Simulation summary

t-ZrO2 (101) slab in vacuum (P42/nmc, 6 cation layers), indexed on a 3.6 × 3.6 × 5.2 Å cell, with 2 H2O taken up on each face, doped with 1 Ti for Zr per 45 Å² cell, dopants in the outermost cation layer
functional: r²SCAN on r²SCAN+rVV10 geometries
remark: the same calculation in r2SCAN+rVV10 missed its lab check
segregation energy relative to the slab center (negative = favorable): -0.449 eV per Ti